DFT (PBEsol) gives Al4P3As [Pm] (+1.5% biaxial strain in the (100) plane, other dimensions held) a calculated smallest valence-to-conduction band gap at the same k-point of 1.356 eV.
DFT (PBE) predicts that Li2SbNbO6 [R3] (remark: doubtful) has a directionally averaged hole effective mass (harmonic mean) of 2.311 m_e.
DFT (PBE) predicts that HfSn$_{3}$O$_{8}$ [P-4m2] has a volume of 11.8 Å3/atom.
LDA (VWN) predicts that PdSb [F-43m] (remark: doubtful) has a ⟨v$_{F}$⟩ of 7.945 10⁵ m/s.
MACE-MPA-0 (machine-learned potential) predicts that NaCl-type HfC (remark: without LO-TO splitting) has a top zone-centre optical mode of 387 cm^-1.
DFT (PBEsol) gives double perovskite LiSr2ReO6 [Fm-3m] (remark: doubtful: the pseudopotential, basis or grid may have caused an error) a directionally averaged hole effective mass (harmonic mean) of 1.438 m_e.
PET-MAD-S 1.6 (machine-learned potential) gives K2NaBiF6 [P4/mmm] a volume of 18.4 Å3/atom.
PET-MAD-S 1.6 (machine-learned potential) predicts that Y$_{4}$AsPSe$_{3}$ [P-6m2] has a volume of 27.7 Å3/atom.
DFT (LDA) predicts that ordered Mg$_{0.6}$Zn$_{0.4}$O [R-3m] (-3% biaxial strain in the (0001) plane) has a directionally averaged hole effective mass (harmonic mean) of 1.126 m_e.
WC gives NbP [P-6m2] (+1.5% biaxial strain in the (0001) plane) an electronic DOS in a window of about ±0.2 eV centered on the Fermi energy of 0.294 states/eV per atom and a ⟨v$_{F}$⟩ of 3.276 10⁵ m/s.
DFT (r2SCAN) gives TaNb$_{2}$C$_{3}$ [Immm] a volume of 11.2 Å3/atom.
DFT (LDA) predicts that Pb2SnI6 [P-3m1] has a formation energy per atom of -1.16 eV per atom.